Computed values

HSE06 gives wurtzite AlN with Zn on 4.17% of the cation sites and Sn on 4.17% of the cation sites (stress-free, one quasi-random Al44Zn2Sn2N48 cell) (remark: the same calculation in r2SCAN+rVV10 missed its lab check) an electromechanical coupling kt² of 6.8 %.

HSE06 gives V_O in a-In-Ga-O (In:Ga = 1:1) (mean over samples, Fermi level at the conduction band minimum, against ½O2) (remark: a learned potential made the glass; not checked against measurements) a formation energy at the most stable site (charge +2) of 1.92 eV and a formation energy at the most stable site (charge 0) of 2.42 eV.

r²SCAN+rVV10 gives the initially bare monoclinic ZrO2 (-111) surface after exchanging 1.5 O nm⁻² for 2 F apiece (1.33 nm² cell) a mean Bader charge before the modification (surface Zr bonded to 1 F of the added atoms) of 2.65 e, a mean Bader charge after the modification (surface Zr bonded to 1 F of the added atoms) of 2.70 e, a mean length of the intact back bonds to O before the modification (surface Zr bonded to 1 F of the added atoms) of 2.174 Å and a mean length of the intact back bonds to O after the modification (surface Zr bonded to 1 F of the added atoms) of 2.162 Å.

RPBE ΔSCF on r²SCAN+rVV10 geometries gives a C atom (bonded to H, 2 C and Ru; one of 5 alike) of intact adsorbed RuCp2 on bare W(110) (coverage 0.88 per nm²) (remark: not checked against measurements; partly dissociated, with a bond stretched by over 18%) a core-level C 1s binding-energy shift (relative to C bonded to H, 2 C and Ru in gaseous RuCp2, after adding the adsorbate-free surface's work function) of -0.83 eV.